r²SCAN run on half-Heusler YNiSb finished: effective e33 along the optimum direction = 0.45 C m⁻², largest longitudinal piezoelectric modulus d = 4.4 pC/N, largest piezoelectric shear constant d = 7.5 pC/N, magnitude of the hydrostatic piezoelectric coefficient dh = 0.0 pC/N, maximum longitudinal piezoelectric voltage coefficient = 24.6 mV m/N, (k_t²)_max = 0.7 %
r2SCAN+rVV10 and HSE06 run on K6MnS4 (P63mc, no. 186) finished: effective e33 along the optimum direction = 0.37 C m⁻², largest longitudinal piezoelectric modulus d = 18.1 pC/N, largest piezoelectric shear constant d = 20.0 pC/N, magnitude of the hydrostatic piezoelectric coefficient dh = 4.2 pC/N, maximum longitudinal piezoelectric voltage coefficient = 268 mV m/N, (k_t²)_max = 6.3 %
r2SCAN+rVV10 and r2SCAN run on Mg2Cd3Se5 (I-4m2, no. 119) finished: effective e33 along the optimum direction = 0.27 C m⁻², largest longitudinal piezoelectric modulus d = 5.9 pC/N, largest piezoelectric shear constant d = 10.8 pC/N, magnitude of the hydrostatic piezoelectric coefficient dh = 0.0 pC/N, maximum longitudinal piezoelectric voltage coefficient = 76.9 mV m/N, (k_t²)_max = 1.1 %
r2SCAN+rVV10 and r2SCAN run on SeS (C2, no. 5) finished: effective e33 along the optimum direction = 0.27 C m⁻², largest longitudinal piezoelectric modulus d = 17.6 pC/N, largest piezoelectric shear constant d = 32.7 pC/N, magnitude of the hydrostatic piezoelectric coefficient dh = 4.1 pC/N, maximum longitudinal piezoelectric voltage coefficient = 269 mV m/N, (k_t²)_max = 4.8 %